DFT results

- Au4 Bi1 Sn5 (No. 71): r2SCAN meta-GGA computed energy band gap 0.00 eV
- CsSb2F7 (C2/c): r2SCAN meta-GGA m_e* 1.70 m_e